compound, space group, case, theory, calculated bandgap energy [eV]
BaRhPO₆, P312, -, HISS, 2.17
rubidium ruthenium oxide Rb₄RuO₄, C2/m, "[100], [010] shear strain component = +1.12%", DFT (PBEsol), 0.26